First-principles data

Formula	Space group	Case	Theory	Remark	E_form [eV atom⁻¹]	expt.
Fe2Ag4GaSi	R-3m	-	PBEsol	doubtful: it includes the strain energy of another functional's geometry	0.35	-
trinickel silicide (Ni3Si)	Fm-3m	-	PET-OMat-S (machine-learned potential)	-	-0.37	Ni3Si (β', cubic, Pm-3m): formation enthalpy = -35.5 kcal/mol
HfSi5N8	I-4	-	PET-MAD-S 1.6 (machine-learned potential)	-	-1.20	-
In3GaO6	R32	R32 ordered phase, 50% dissimilar pairs	SevenNet-l3i5 (machine-learned potential)	-	-1.59	-
HgCdSe2	P3m1	-	PET-OMat-S (machine-learned potential)	-	-0.41	-
Sr2HfSnO6	P4/mcc	-	PBEsol	-	-2.88	-
Ag6STeBr2	C2	-	PET-MAD-S 1.6 (machine-learned potential)	doubtful: it relaxed to a cell whose proportions differ from the given one's by over 8%	-0.27	-
Mo2Se3Te	P3m1	-	LDA	doubtful: it includes the strain energy of another functional's geometry	-0.60	-
KScZn2F8	Cm	-	WC	-	-2.93	-
Ni3O2F4	Pmn2_1	-	PBE	not the ground state	-1.30	-
CaCdPt5Zn5	P3m1	-	PBE	doubtful: it includes the strain energy of another functional's geometry	-0.39	-
La2MoSbS2	P-4m2	-	PBE	-	-1.05	-